compound & symmetry & system & method & WF [eV] \\
\hline
tetragonal CaMnSb$_{2}$ & P4/nmm & (001) face & DFT-r2SCAN & 4.73 \\